Zn on Hf's site near the interface of amorphous HfO2 on amorphous In3GaZn2O8 (1.7 Å into the amorphous HfO2 from interface 2, at a site bonded to 6 O) was studied in TASK (remark: one site in one model; a metastable level in HSE06; not converged with the cell's size; the same calculation in HSE06 missed its lab check), where its thermodynamic charge-state transition energy (-1/-2) measured from the valence band top of amorphous In3GaZn2O8 equals 0.39 eV.
N replacing O near the interface of an amorphous Al2O3 layer on amorphous In3GaZn2O8 (6.9 angstroms inside the In3GaZn2O8 (amorphous) from interface 1) was studied in TASK (remark: one site in one model; a metastable level in HSE06; the glass itself may hold the carrier; includes a wider rearrangement of the stack; its depth differs with its charge; the same calculation in HSE06 missed its lab check), where its thermodynamic charge-state transition energy (+5/+4) measured from the valence band top of amorphous In3GaZn2O8 equals 0.83 eV and its thermodynamic charge-state transition energy (+4/+3) measured from the valence band top of amorphous In3GaZn2O8 equals 0.12 eV.